Calculated properties

According to HSE06, Co_Ni in Al2NiO4 (I4_1/amd, no. 141) (1 in every 4 substituted) has a cell spin magnetic moment of 9 μ_B and a largest on-site spin moment of 2.685 μ_B.

At the LDA level, Y_Ca in C2CaN2S2 (C2/c, no. 15) (Y doping level: 12.5%) (remark: doubtful) shows a cell spin magnetic moment of 0.250 μ_B and a largest on-site spin moment of 0.112 μ_B.

At the r2SCAN+rVV10 level, neutral Sr_i in F6PdSr (R-3, no. 148) (32-atom host supercell) shows a cell spin magnetic moment of 2 μ_B and a largest on-site spin moment of 1.447 μ_B.

According to PBEsol, Lu substituting for V in LaVO4 (P21/c) (1 in 4) has a cell spin magnetic moment of 2 μ_B and a largest on-site spin moment of 0.884 μ_B.

According to MS-PBEl, neutral Br_Ag (4-fold site) in AgBr2ClCs (I4/mmm, no. 139) (30-atom host supercell) (remark: doubtful) has a cell spin magnetic moment of 0.166 μ_B and a largest on-site spin moment of 0.031 μ_B.

According to r²SCAN, neutral V_Nb in Li5NbO5 (C2/c, no. 15) (44-atom host supercell) has a cell spin magnetic moment of 3 μ_B and a largest on-site spin moment of 0.717 μ_B.

At the PBEsol level, Al_Ge in GeInO3 (P-31m, no. 162) (1 in every 6 substituted) shows a cell spin magnetic moment of 0.926 μ_B and a largest on-site spin moment of 0.174 μ_B.

According to PBEsol, Hf_Bi in Bi2O6Sr (P-31m, no. 162) (1 in every 6 substituted) has a cell spin magnetic moment of 1 μ_B and a largest on-site spin moment of 0.107 μ_B.

According to WC, Ga substituting for Ti in BaAg2TiF8 (P2/m) (1 in 4) has a cell spin magnetic moment of 1 μ_B and a largest on-site spin moment of 0.111 μ_B.

According to TASK, a vanadium-for-copper substitution in 2H beta-CCuNS (1 in every 8 substituted) has a cell spin magnetic moment of 4 μ_B and a largest on-site spin moment of 2.917 μ_B.

At the r²SCAN level, Cd_V in O5SiV2 (I4_1/amd, no. 141) (1 in every 8 substituted) shows a cell spin magnetic moment of 13 μ_B and a largest on-site spin moment of 1.762 μ_B.

According to r²SCAN, Cl_O (2-fold site) in K3O8V2Y (P-3m1, no. 164) (Cl doping level: 12.5%) has a cell spin magnetic moment of 1 μ_B and a largest on-site spin moment of 0.926 μ_B.

At the TM level, As9BiIn8 (R3m, no. 160) (pair in the far arrangement) (remark: doubtful) shows a cell spin magnetic moment of 0.244 μ_B and a largest on-site spin moment of 0.016 μ_B.

At the rVV10 level, P_S (site 2 of 3) in In2S3 (Pbam, no. 55) (1 in every 24 substituted) shows a cell spin magnetic moment of 1 μ_B and a largest on-site spin moment of 0.398 μ_B.

At the TASK level, neutral V_Cd (site 2 of 3) in Cd3Hg3SeTe5 (P3m1, no. 156) (36-atom host supercell) (remark: doubtful: the moment doesn't fit the electron count, so bands are partly filled on this k-mesh) shows a cell spin magnetic moment of 0.887 μ_B and a largest on-site spin moment of 0.117 μ_B.

At the r²SCAN level, Fe_Cu in chalcopyrite-type CuN2P (1 in every 8 substituted) shows a cell spin magnetic moment of 3 μ_B and a largest on-site spin moment of 2.566 μ_B.

According to MS1, Sc substituting for Ta in Ba2LaTaO6 (C2/m) (1 in 4) has a cell spin magnetic moment of 2 μ_B and a largest on-site spin moment of 0.279 μ_B.

At the PBEsol+D3(BJ) level, neutral In_P (next to 4 In) in AlAs5In6P2 (Cm, no. 8) (42-atom host supercell) (remark: doubtful: the moment doesn't fit the electron count, so bands are partly filled on this k-mesh) shows a cell spin magnetic moment of 0.854 μ_B and a largest on-site spin moment of 0.067 μ_B.

According to N12, Te substituting for Cl (site 2 of 2) in Rb4AuICl2 (P2/m) (1 in 8) has a cell spin magnetic moment of 1.003 μ_B.

According to SCAN+rVV10, Bi_Ge in hexagonal GeO2 (1 in every 9 substituted) has a cell spin magnetic moment of 1 μ_B and a largest on-site spin moment of 0.237 μ_B.

At the r²SCAN level, La_Hf (6-fold site) in Ca4Hf4O11 (Pm, no. 6) (1 in every 8 substituted) shows a cell spin magnetic moment of 1 μ_B and a largest on-site spin moment of 0.036 μ_B.

According to LDA, Te_Br in BrCuH6N2 (C2/c, no. 15) (Te doping level: 25%) has a cell spin magnetic moment of 0.972 μ_B and a largest on-site spin moment of 0.212 μ_B.

According to r²SCAN, neutral V_B (site 1 of 2) in B2Cd3O6 (P-1, no. 2) (44-atom host supercell) has a cell spin magnetic moment of 1 μ_B and a largest on-site spin moment of 0.321 μ_B.

At the r2SCAN+rVV10 level, Ta_Sb (site 2 of 2) in hexagonal GeSb4Te7 (1 in every 12 substituted) shows a cell spin magnetic moment of 2 μ_B and a largest on-site spin moment of 1.224 μ_B.

According to r2SCAN+D3(BJ)-ATM, Sb_S (site 5 of 5) in Mg3S5Te3Zn5 (P3m1, no. 156) (1 in every 15 substituted) (remark: doubtful: the moment doesn't fit the electron count, so bands are partly filled on this k-mesh) has a cell spin magnetic moment of 0.750 μ_B and a largest on-site spin moment of 0.186 μ_B.

At the rVV10 level, Pb_Tl in CuHO5SeTl (P2_1/m, no. 11) (1 in every 4 substituted) (remark: not the ground state; doubtful) shows a cell spin magnetic moment of 3 μ_B and a largest on-site spin moment of 0.575 μ_B.

At the WC level, neutral Li_i in BiO3Sr (R3, no. 146) (30-atom host supercell) shows a cell spin magnetic moment of 1 μ_B and a largest on-site spin moment of 0.136 μ_B.

At the LDA level, Pb_Al (next to 1 In and 3 Se) in AlGa2InSe4 (P3m1, no. 156) (1 in every 6 substituted) (remark: doubtful) shows a cell spin magnetic moment of 0.008 μ_B and a largest on-site spin moment of 0.002 μ_B.

According to HLE17, Ce_Sc in wolframite-type O4ScTa (P2/c, no. 13) (1 in every 4 substituted) has a cell spin magnetic moment of 1 μ_B and a largest on-site spin moment of 1.008 μ_B.

At the r²SCAN level, Pb substituting for Na in CsRbNa2S2 (P4mm) (1 in 8) shows a cell spin magnetic moment of 1 μ_B and a largest on-site spin moment of 0.256 μ_B.

At the HISS level, neutral V_Y in LiS2Y (I4_1/amd, no. 141) (32-atom host supercell) (remark: doubtful) shows a cell spin magnetic moment of 3 μ_B.

According to r²SCAN, neutral V_As (4-fold site) in As3Cd2KMg2 (R-3m, no. 166) (32-atom host supercell) (remark: doubtful: the moment doesn't fit the electron count, so bands are partly filled on this k-mesh) has a cell spin magnetic moment of 0.556 μ_B and a largest on-site spin moment of 0.043 μ_B.